Simulation summary

Formula; Space group; Case; Functional; Result
HfPt2S5Se; #156; -; LDA; mean atomic volume 19 Å³ per atom
Ti2ZrNi; #123; in the Ti2NbNi lattice; HSE06; calculated bandgap 0.0 eV
BeAl2SiAs4; I-42m; -; WC; calculated E_g (direct) 1.083 eV
Ag2ScGe; P4/mmm; -; PET-OMat-S (machine-learned potential); mean atomic volume 19 Å³ per atom
TiPdPb; #216; -; LDA; average electron effective mass 0.85 m0
Ca2Pd3Al; #166; -; MACE-MPA-0 (machine-learned potential); min. optical phonon freq. at Γ (imag. as negative) 72.45 1/cm
CuNi2AuN; #123; -; LDA; mean density of states in a window of roughly ±0.2 eV centred on E_F 0.530 states/eV per atom
ordered Ge0.5Si0.5O2; #109; +2% uniaxial deformation along [110]; GW (G0W0@r2SCAN); calculated bandgap 6.0 eV
Ta2HfW3; #65; -; r2SCAN+D3(BJ)-ATM; formation energy 0.0 eV per atom
Sr2IrH5; #107; +3.6% uniaxial deformation along [001]; GW (G0W0@HSE06); calculated E_g (direct) 1.975 eV
AgCuF6; #148; +1.2% isotropic strain within the (11-20) plane; TASK; calculated bandgap 0.7 eV
ordered TiPtGe0.5Si0.5; #160; -; PBEsol; mean atomic volume 17 Å³ per atom